First-principles data

HSE06 gives an O atom (bonded to 1 Si at 1.61 Å and 1 Ga at 1.83 Å with an angle of 155°; 3.0 Å from the defect's centre; 1.0 Å into the amorphous SiO2 from the interface at the Ga face (0001) of GaN) at a Ga dangling bond (backed by three N) with added Cl (charge 0; 0.1 Å into the amorphous SiO2 from the interface at the Ga face (0001) of GaN) in a stack of SiO2 on the polar planes of GaN (remark: one small model of the interface) an intrinsic-atomic-orbital (IAO) charge of O (ground state) of -0.88 e.
HSE06 gives an O atom (bonded to 1 H at 1.00 Å and 3 Ga at 1.97 to 2.20 Å; bonded to the added H; 3.2 Å into the amorphous InGa3Zn2O8 from the interface) at Ti on Ga's site with added H (charge +2; 2.7 Å into the amorphous InGa3Zn2O8 from the interface) in a stack of amorphous HfO2 on amorphous InGa3Zn2O8 (remark: one small model of the interface; includes a wider rearrangement of the stack) an intrinsic-atomic-orbital (IAO) charge of O (ground state) of -0.70 e.
HSE06 predicts that an O atom (bonded to 3 Al at 1.77 to 1.83 Å; 2.3 Å from the defect's centre; 4.7 Å into the amorphous Al2O3 from the interface) at an O vacancy (charge 0; 4.3 Å into the amorphous Al2O3 from the interface) in a stack of a-Al2O3 on a-InGaZnO4 (remark: one small model of the interface) has an intrinsic-atomic-orbital (IAO) charge of O (ground state) of -0.91 e.
HSE06 predicts that an O atom (bonded to 4 Zr at 2.19 to 2.36 Å; 4.5 Å from the defect's centre; 5.4 Å into the amorphous ZrO2 from the other interface) at an O vacancy (charge +2; 5.6 Å into the amorphous ZrO2 from the interface) in a stack of amorphous ZrO2 on amorphous Al2O3 (remark: one small model of the interface; includes a wider rearrangement of the stack) has an intrinsic-atomic-orbital (IAO) charge of O (ground state) of -0.84 e.
HSE06 gives an O atom (bonded to 1 Si at 1.59 Å and 1 Hf at 1.97 Å with an angle of 129°; 3.0 Å from the defect's centre; 0.3 Å into the amorphous SiO2 from the SiO2/HfO2 interface nearest the channel's upper face) at an O vacancy (charge 0; 0.9 Å into the amorphous HfO2 from the SiO2/HfO2 interface nearest the channel's upper face) in a stack of HfO2/SiO2 on Si(110) (remark: one small model of the interface) an intrinsic-atomic-orbital (IAO) charge of O (ground state) of -0.85 e.
HSE06 predicts that an O atom (bonded to 3 Si at 1.75 to 1.85 Å; 0.1 Å from the defect's centre; 0.3 Å into the amorphous Si4O5N2 from the interface) at an N vacancy (charge +1; 0.4 Å into the amorphous Si4O5N2 from the interface) in a stack of Si4O5N2 on Si(001) (remark: one small model of the interface; atoms move off their sites) has an intrinsic-atomic-orbital (IAO) charge of O (ground state) of -0.83 e.
HSE06 gives an O atom (bonded to 1 H at 0.96 Å, 1 Ga at 2.05 Å and 1 In at 2.07 Å; bonded to the added H; 0.9 Å into the amorphous InGaZnO4 from the interface) at interstitial H (charge +1; 0.6 Å into the amorphous InGaZnO4 from the interface) in a stack of amorphous InGaZnO4 capped with amorphous SiO2 (model no. 2) (remark: one small model of the interface; atoms move off their sites) an intrinsic-atomic-orbital (IAO) charge of O (ground state) of -0.78 e.